First-principles data

At the rVV10 level, TiTeS$_{2}$ (space group Pmn2$_{1}$) shows an average volume per atom of 22.0 Å3/atom.

According to r2SCAN+SOC, PtTeSe (space group P3m1) has an average volume per atom of 23.9 Å3/atom.

At the PET-OMat-S (machine-learned potential) level, RbNaIn$_{2}$Si$_{2}$ (space group P4mm) shows an average volume per atom of 29.6 Å3/atom.

At the HSE06 level, Mn2InB2 (space group Cmmm) shows an average volume per atom of 10.2 Å3/atom.

According to r2SCAN, LaAuPb (space group P6$_{3}$mc) has an average volume per atom of 27.3 Å3/atom.

According to HSE06, Mn$_{2}$ReFeB$_{4}$ (space group Pm) has an average volume per atom of 9.2 Å3/atom.

According to PET-OMat-S (machine-learned potential), CsLaSe$_{2}$ (space group P$\bar{3}$m1) has an average volume per atom of 37.2 Å3/atom.

According to r2SCAN, Mg2Hg4Se3S3 (space group P1) has an average volume per atom of 26.5 Å3/atom.